{"compound": "Mo3V3Nb2", "space_group": "#71", "method": "r2SCAN", "nearest neighbours (V–Mo) [Å]": 2.58, "nearest neighbours (Nb–Nb) [Å]": 2.73}
{"compound": "Rh4Cu3LaO12", "space_group": "#204", "method": "r2SCAN", "nearest neighbours (Cu–O) [Å]": 1.87, "nearest neighbours (Rh–O) [Å]": 2.02, "nearest neighbours (La–O) [Å]": 2.63}
{"compound": "C18H16", "space_group": "C2/c", "method": "r2SCAN+rVV10", "nearest neighbours (C–H) [Å]": 1.08, "nearest neighbours (C–C) [Å]": 1.36}
{"compound": "Co2RbF6", "space_group": "#12", "method": "r2SCAN+U", "nearest neighbours (Co–F) [Å]": 1.97, "nearest neighbours (Rb–F) [Å]": 2.81}